Simulation summary

DFT-r2SCAN run on intermetallic Pd₁₃Au₃ (space group No. 38) finished: per-atom electron population of the occupied Pd(4d) states = 9.3, palladium 4d band centre (filled states only, Fermi level at zero) = -2.37 eV, per-atom electron population of the occupied Au(5d) states = 9.7, gold 5d band centre (filled states only, Fermi level at zero) = -4.05 eV
DFT-r2SCAN run on intermetallic Ti₃Ta₄Nb₄ (space group No. 12) finished: per-atom electron population of the occupied Ti(3d) states = 2.8, titanium 3d band centre (filled states only, Fermi level at zero) = -1.28 eV, per-atom electron population of the occupied Ta(5d) states = 4.0, tantalum 5d band centre (filled states only, Fermi level at zero) = -1.66 eV, per-atom electron population of the occupied Nb(4d) states = 4.4, niobium 4d band centre (filled states only, Fermi level at zero) = -1.61 eV
DFT-r2SCAN run on AmCmV2O8 (space group I-4m2) finished: Cm 5f electron count per atom (filled states) = 7.1, center of gravity of occupied Cm 5f states relative to the valence band edge E_v = -1.74 eV, per-atom electron population of the occupied V(3d) states = 2.9, DOS-weighted average of E − E_VBM over occupied V 3d states = -4.93 eV, per-atom electron population of the occupied O(2p) states = 4.7, DOS-weighted average of E − E_VBM over occupied O 2p states = -3.94 eV
r2SCAN+rVV10 run on CsFe₄HC₁₃O₁₃ (space group No. 9) finished: per-atom electron population of the occupied C(2p) states = 2.2, DOS-weighted average of E − E_VBM over occupied C 2p states = -6.29 eV, per-atom electron population of the occupied O(2p) states = 4.4, DOS-weighted average of E − E_VBM over occupied O 2p states = -6.56 eV
r2SCAN+rVV10 run on rubidium copper magnesium chloride Rb₂CuMgCl₅ (space group No. 36) finished: per-atom electron population of the occupied Rb(4p) states = 6.0, DOS-weighted average of E − E_VBM over occupied Rb 4p states = -11.02 eV, per-atom electron population of the occupied Cu(3d) states = 9.9, DOS-weighted average of E − E_VBM over occupied Cu 3d states = -0.80 eV, per-atom electron population of the occupied Cl(3p) states = 5.7, DOS-weighted average of E − E_VBM over occupied Cl 3p states = -4.07 eV
r2SCAN+rVV10 run on C₁₉H₁₂N₂O₂ (space group No. 20) finished: per-atom electron population of the occupied N(2p) states = 3.6, DOS-weighted average of E − E_VBM over occupied N 2p states = -4.95 eV
DFT-r2SCAN run on barium yttrium platinum oxide BaY₂PtO₅ (space group No. 127) finished: per-atom electron population of the occupied O(2p) states = 5.0, DOS-weighted average of E − E_VBM over occupied O 2p states = -2.99 eV
DFT-r2SCAN run on Pd6PtGa (space group P4/mmm) finished: per-atom electron population of the occupied Pd(4d) states = 9.3, palladium 4d band centre (filled states only, Fermi level at zero) = -2.69 eV, per-atom electron population of the occupied Pt(5d) states = 9.0, platinum 5d band centre (filled states only, Fermi level at zero) = -2.67 eV, per-atom electron population of the occupied Ga(4s) states = 1.2, gallium 4s band centre (filled states only, Fermi level at zero) = -6.97 eV